- Ru(PhEt) adsorbed on Ru(10-15) precovered with 13.3 O per nm², 1.35 nm² cell, PhEt: ethylbenzene: rev-vdW-DF2 (remark: the search may have missed a lower arrangement of the layer) shortest bond from adsorbate Ru to surface Ru 2.75 angstrom, longest carbon-carbon bond length in the adsorbate 1.53 angstrom, maximum Ru–C bond distance in the adsorbate 2.29 angstrom